| Crystal | Symmetry | Functional | Largest shear thickness coupling k2 [%] | Largest clamped film e31f [C/m²] | Largest harvesting figure [GPa] |
|---|---|---|---|---|---|
| monoclinic MgCdO2 | Cm, #8 | r2SCAN meta-GGA | 17.2 | 1.00 | 13.1 |
| rhombohedral ZnIn4P4S | R3m, #160 | r²SCAN+rVV10 and r²SCAN | 0.0 | 0.04 | 0.01 |
| tetragonal BeZnGe2As4 | I-4, #82 | r2SCAN meta-GGA | 0.3 | 0.15 | 0.2 |
| orthorhombic Mg2InSbN4 | Pmn21, #31 | r2SCAN meta-GGA | 9.0 | 1.05 | 11.1 |
| briartite (Cu2FeGeS4) | - | r²SCAN and PBEsol+U | 0.0 | 0.07 | 0 |
| cubic LiGaRh4O8 | F-43m, #216 | r2SCAN meta-GGA | 0.0 | 0.05 | 0.03 |
| monoclinic Sr6Sc2Al4O15 | C2, #5 | r2SCAN meta-GGA | 1.5 | 0.30 | 0.57 |
| 2H-MoSeS | - | r²SCAN+rVV10 and r²SCAN | 1.1 | 0.03 | 0 |
| orthorhombic Sr2ZnSnS5 | Cmc21, #36 | r2SCAN meta-GGA | 2.9 | 0.42 | 1.2 |
| alpha-quartz SiO2 | P3221 | r2SCAN meta-GGA | 1.9 | 0.19 | 0.9 |
| sulvanite Cu3NbSe4 | - | r2SCAN meta-GGA | 1.0 | 0.14 | 0.3 |
| tetragonal WOCl4 | I4, #79 | r²SCAN+rVV10 and r²SCAN | 4.9 | 0.26 | 1.2 |
| monoclinic BaLa2Ge2S8 | Cc, #9 | r²SCAN+rVV10 and r²SCAN | 3.7 | 0.32 | 0.94 |
| monoclinic KPrSiSe4 | P21, #4 | r²SCAN+rVV10 and r²SCAN | 2.3 | 0.22 | 0.59 |
| tetragonal Zr3Ni4Sb2As2 | I-42m, #121 | r2SCAN meta-GGA | 0.1 | 0.16 | 0.14 |
| MgAgAs-type ErNiSb | - | r2SCAN meta-GGA | 1.1 | 0.39 | 0.87 |